With PBEsol, we obtain for monoclinic WSnO5 [Pm, #6] a mean distance from the Sn site to its 5 nearest neighbours of 2.044 Å.
With PBEsol, we obtain for monoclinic SnHfO4 [P21/m, #11] a mean distance from the Sn site to its 5 nearest neighbours of 2.091 Å.
Calculations on Mg5SnO6 [Cm] with PBEsol yield a mean distance from the Sn site to its 5 nearest neighbours of 2.415 Å.